Calculated properties

compound	space group	system	functional	ionization potential [eV]	expt.
gallium(II) sulfide (100)	Pnnm	d_slab = 10.4 Å	AM05	5.48	GaS (P63/mmc): ionisation energy = 6.5 eV